DFT results

Within ωB97M-V//r2SCAN+rVV10, the reaction AlCl* + F* + HCl(g) → AlCl2* + HF(g) at a top Al atom (originally bonded to 3 O and 3 F) on fluorinated α-Al2O3(0001) with 15.3 F/nm² (1.37 nm² slab cell) (remark: not checked against measurements; a state may be metastable) is found to have a ΔE_rxn for the ligand-uptake step of 1.25 eV.
The reaction Al* + F* + Hacac(g) → Al(acac)* + HF(g) at a top Al atom (originally bonded to 5 F) on α-AlF3(11-20) (1.39 nm² cell) was studied in ωB97M-V//r2SCAN+rVV10 (remark: not checked against measurements), where its ΔE_rxn for the ligand-uptake step equals -1.58 eV.
The reaction Hf(acac)3* + Cl* + Hacac(g) → Hf(acac)4* + HCl(g) at a top Hf atom (originally bonded to 4 O and 3 Cl) on chlorinated m-HfO2(-111) with 9.2 Cl/nm² (1.31 nm² slab cell) was studied in r2SCAN+rVV10 (remark: not checked against measurements; a state may be metastable; crowded by its periodic images; includes the strain of a crowded layer; may include a rearrangement of the surface), where its ΔE_rxn for the ligand-uptake step equals 0.17 eV.